| compound | symmetry | system | theory | remark | result |
|---|---|---|---|---|---|
| Ba1 Bi1 Pd1 Sb1 | P21/m | V_Ba⁰, 32-atom cell, μ_i = μ_i(pure element) | DFT (r2SCAN) | doubtful: it includes the strain energy of another functional's geometry | energy of formation 3.5 eV |
| Ni1 Se6 Ta2 | - | P_Se (site 2 of 3) in a sheet, 1-in-18 replacement | hybrid DFT (HSE06) | - | D(E) averaged from about 0.4 eV below to about 0.4 eV above E_F 0.118 states/eV per atom |
| Cd1 Cu2 S1 Se3 Sn1 | Cm | Te_Se (site 2 of 2), 1-in-12 replacement | DFT (r2SCAN) | - | lattice parameter a 8.208 Å; lattice parameter b 8.224 Å; cell length c 6.995 Å; average distance from the impurity site to the 4 nearest atoms 2.663 Å; relative change in volume per atom 1.396 % |
| Ag5 Sn1 | C2/m | - | hybrid DFT (HSE06) | - | calculated energy gap 0.0 eV |
| antifluorite Mg2C | - | Se_C, 1-in-16 replacement | DFT-PBEsol | - | substitution energy -0.6 eV |
| Fe1 Ni1 Pd1 Pt1 | R3m | - | PET-OMat-S (machine-learned potential) | - | bulk modulus 162 GPa |
| HfGe2 | P3212 | Sc substituting for Hf, 1 in 9 | DFT-PBEsol | - | substitution energy 0.1 eV |
| Al3 Co2 Ti3 | P-62m | - | DFT (r2SCAN) | - | lattice parameter a 6.735 Å; cell length c 2.948 Å |
| Cd2 Se3 Zn1 (010) surface | Imm2 | 18.9 Å slab | DFT-PBEsol | - | ionization energy 5.6 eV |
| Mg2Zn3S3Te2 | R3m | (11-20) surface, 8.2 Å film | HSEsol | - | calculated smallest valence-to-conduction band gap at the same k-point 2.959 eV |
| N3 Ti2 Zr2 (001) surface | C2/m | 15.3 Å slab | r2SCAN+SOC | - | calculated energy gap 0.0 eV |
| In3Al3P4Sb2 | P1 | neutral In vacancy (next to 3 P and 1 Sb), 48-atom cell, from the pure elements | hybrid DFT (HSE06) | doubtful: it includes the strain energy of another functional's geometry | energy of formation 2.8 eV |
| K1 Na1 Pd1 S2 (010) surface | Cmc21 | 22.0 Å slab | r2SCAN-L | - | ionization energy 3.5 eV |
| Ru2 Ta1 | I41/amd | - | PET-OMat-S (machine-learned potential) | without LO-TO splitting | highest optical phonon frequency at Γ 219 cm^-1 |
| Ru1 Ta3 | P4/mmm | - | DFT-PBEsol | - | atomic volume 17 Å^3/atom |
| LaCo2 | P6/mmm | (11-20) surface, 9.7 Å film | DFT-PBEsol | - | D(E) averaged from about 0.2 eV below to about 0.2 eV above E_F 1.218 states/eV per atom; near-E_F spin polarization -50.42 %; maximum site-projected spin moment 1.179 μB |
| Ca1 Ni2 Zn3 | P6/mmm | Cu_Ni, 1-in-12 replacement | DFT (LDA) | doubtful: it includes the strain energy of another functional's geometry | substitution energy 0.4 eV |
| La5 Sc1 Zn4 | - | (110)-cut slab, t ≈ 8 Å, outermost Zn atoms replaced with Cd | optPBE-vdW | - | work function φ 3.6 eV |
| Hg1 Mg3 Se4 | P-43m | - | DFT (r2SCAN) | - | bulk modulus 50 GPa |
| S9 Se1 Sn4 Ti1 | Cm | 2D sheet, 1L | r2SCAN+D3(BJ) | - | ionization energy 6.4 eV |
| Al2 Ga2 S2 Se1 Te1 | Cm | - | PBEsol+D3(BJ) | doubtful: it includes the strain energy of another functional's geometry | mixing enthalpy with respect to Cm Ga4TeSeS2 and Cm Al4TeSeS2 -10.50 meV/atom |
| Au1 Ga1 S2 | R-3m | - | DFT-PBEsol | - | bulk modulus 80 GPa |
| Ag4 Ba1 Zn1 | P-6m2 | - | DFT (r2SCAN) | - | D(E) averaged from about 0.4 eV below to about 0.4 eV above E_F 0.382 states/eV per atom; G_H 21.96 GPa; Hill Young's modulus E_H 58.99 GPa; single-crystal elastic constant C11 89.46 GPa; single-crystal elastic constant C12 43.85 GPa; single-crystal elastic constant C13 49.35 GPa |
| RhPdNiAl | F-43m | (110) surface, 4.2 Å film | HSE12s | - | net spin moment 0.5 μB/atom |